First-principles data

| Crystal | Symmetry | Case | Functional | Surface energy [J m-2] |
|---|---|---|---|---|
| indium vanadate(010) surface | Pban | - | r2SCAN meta-GGA | 0.36 |
| Co$_2$ZrGe(111) surface | Fm-3m | - | r2SCAN meta-GGA | 2.31 |
| KHgSn | C2/m | (211) surface | r2SCAN+rVV10 | 0.45 |
| YThCrCoSi$_4$(101) surface | Pmmn | - | r2SCAN meta-GGA | 1.72 |